Calculated properties

| Crystal | Symmetry | System | Method | Formation energy [eV atom⁻¹] |
|---|---|---|---|---|
| CsTlHgF6 | No. 47 | no spin | r2SCAN+rVV10 | -2.1 |